According to r2SCAN, Y2MgPd3 in P-3m1, trigonal has a mean Bader charge (Y) of 1.68 e, a mean Bader charge (Mg) of 1.52 e and a mean Bader charge (Pd) of -1.63 e.
According to r2SCAN, CoPd2S2 in Ibam, orthorhombic has a mean Bader charge (Co) of 0.51 e, a mean Bader charge (Pd) of 0.24 e and a mean Bader charge (S) of -0.49 e.
At the r2SCAN level, CaRu2Si2 in Fddd, orthorhombic shows a mean Bader charge (Ca) of 1.48 e, a mean Bader charge (Ru) of -1.39 e and a mean Bader charge (Si) of 0.65 e.
At the r²SCAN+rVV10 level, Ba7ZnBi2O2 in I4/mmm, tetragonal shows a mean Bader charge (Ba) of 1.20 e, a mean Bader charge (Zn) of -1.73 e, a mean Bader charge (Bi) of -1.86 e and a mean Bader charge (O) of -1.49 e.
According to r2SCAN, MgZn2S3 in Imm2, orthorhombic has a mean Bader charge (Mg) of 1.67 e, a mean Bader charge (Zn) of 0.96 e and a mean Bader charge (S) of -1.20 e.
At the r²SCAN+rVV10 level, C19H14O2 in P-1, triclinic shows a mean Bader charge (C) of 0.05 e, a mean Bader charge (H) of 0.10 e and a mean Bader charge (O) of -1.16 e.
According to r²SCAN+rVV10, Ba3AsP2 in P-62m, hexagonal has a mean Bader charge (Ba) of 1.30 e, a mean Bader charge (As) of -1.28 e and a mean Bader charge (P) of -1.31 e.
According to r²SCAN+rVV10, PbGe3Se4 in Pm has a mean Bader charge (Pb) of 0.91 e, a mean Bader charge (Ge) of 0.67 e and a mean Bader charge (Se) of -0.73 e.
According to r2SCAN, Ag3Zn2In2 in P-1, triclinic has a mean Bader charge (Ag) of -0.24 e, a mean Bader charge (Zn) of 0.09 e and a mean Bader charge (In) of 0.27 e.
At the r²SCAN+rVV10 level, C6H15Cl3N3P3 in P-1, triclinic shows a mean Bader charge (C) of 0.14 e, a mean Bader charge (H) of 0.03 e, a mean Bader charge (P) of 1.96 e, a mean Bader charge (N) of -1.85 e and a mean Bader charge (Cl) of -0.56 e.
According to r2SCAN, Ti4WPd3 in P4/mmm, tetragonal has a mean Bader charge (Ti) of 1.32 e, a mean Bader charge (W) of -1.26 e and a mean Bader charge (Pd) of -1.34 e.
At the r²SCAN+rVV10 level, Na6CdBr2Cl6 in Fm-3m shows a mean Bader charge (Na) of 0.88 e, a mean Bader charge (Cd) of 1.21 e, a mean Bader charge (Br) of -0.85 e and a mean Bader charge (Cl) of -0.80 e.
According to r²SCAN+rVV10, AgGe2SbTe4 in Fmm2, orthorhombic has a mean Bader charge (Ag) of 0.20 e, a mean Bader charge (Ge) of 0.41 e, a mean Bader charge (Sb) of 0.54 e and a mean Bader charge (Te) of -0.39 e.
According to r2SCAN, Ca(HF)(AsF6)2 in P21/c, monoclinic has a mean Bader charge (Ca) of 1.75 e, a mean Bader charge (As) of 3.27 e, a mean Bader charge (H) of 0.76 e and a mean Bader charge (F) of -0.70 e.
At the r²SCAN+U level, RbKPuF6 in P-31c, trigonal shows a mean Bader charge (Rb) of 0.93 e, a mean Bader charge (K) of 0.91 e, a mean Bader charge (Pu) of 2.72 e and a mean Bader charge (F) of -0.76 e.
At the r2SCAN level, Sc3MgGa2 in P4/mmm, tetragonal shows a mean Bader charge (Sc) of 1.26 e and a mean Bader charge (Ga) of -1.72 e.
According to r2SCAN, IrPtB in P21/m, monoclinic has a mean Bader charge (Ir) of -0.18 e, a mean Bader charge (Pt) of -0.29 e and a mean Bader charge (B) of 0.46 e.
According to r2SCAN, Nd2Tc2O7 in Fd-3m, cubic has a mean Bader charge (Nd) of 2.23 e, a mean Bader charge (Tc) of 2.14 e and a mean Bader charge (O) of -1.25 e.
According to r2SCAN, Cd2P2O7 in P-1, triclinic has a mean Bader charge (Cd) of 1.46 e, a mean Bader charge (P) of 3.87 e and a mean Bader charge (O) of -1.52 e.
According to r²SCAN+rVV10, Zn2(BO3)(OH)·H2O in P1 has a mean Bader charge (Zn) of 1.36 e, a mean Bader charge (H) of 0.62 e, a mean Bader charge (B) of 2.42 e and a mean Bader charge (O) of -1.40 e.
According to r²SCAN+rVV10, C5H7AgO2 in P21/c, monoclinic has a mean Bader charge (Ag) of 0.66 e, a mean Bader charge (H) of 0.04 e, a mean Bader charge (C) of 0.30 e and a mean Bader charge (O) of -1.23 e.
At the r2SCAN level, YCo6P4 in P-6m2, hexagonal shows a mean Bader charge (Y) of 1.71 e, a mean Bader charge (Co) of 0.15 e and a mean Bader charge (P) of -0.65 e.
At the r2SCAN level, Sr2Pd3Zn4Al in P-4m2, tetragonal shows a mean Bader charge (Sr) of 1.39 e, a mean Bader charge (Pd) of -0.98 e, a mean Bader charge (Zn) of -0.14 e and a mean Bader charge (Al) of 0.70 e.
According to r²SCAN+rVV10, C16H16ClMnN2O3 in P21, monoclinic has a mean Bader charge (N) of -1.31 e, a mean Bader charge (H) of 0.14 e, a mean Bader charge (Mn) of 1.76 e, a mean Bader charge (C) of 0.19 e, a mean Bader charge (O) of -1.23 e and a mean Bader charge (Cl) of -0.74 e.